First-principles data

Crystal; Case; Functional; Remark; Result
hydroxylated α-cristobalite SiO2(101) (single silanols, 4.9 OH/nm²); "Si atom (in C2H7OSi; bonded to O and 2 C, and to O of the surface) of the adsorbed product of the step O-SiMe2(NMe2)* + H2O → O-SiMe2(OH)* + HNMe2 (earlier: SiMe2(NMe2)2 binds at O-H and loses NMe2 as HNMe2), coverage 0.61 per nm²"; PBEsol ΔSCF on r2SCAN+rVV10 geometries; "not checked against measurements; the product may have lower forms"; XPS chemical shift of Si 2p3/2 relative to silicon bonded to 2 N and 2 C in gaseous BDMADMS 1.23 eV
amorphous Al2O3 with 7.2 OH per nm²; "Si atom (in I3Si; bonded to 3 I, and to O of the surface) of reacted SiI4 (split into I3Si (on O) and I (with no bond to the surface)), coverage 0.90 per nm²"; PBEsol ΔSCF on r2SCAN+rVV10 geometries; "not checked against measurements; one small patch, and a learned potential made the glass; the surface is metastable, as it has a lower form; other products may be lower"; Si 2p3/2 binding energy shift relative to Si bonded to 4 I in gas-phase SiI4 -1.06 eV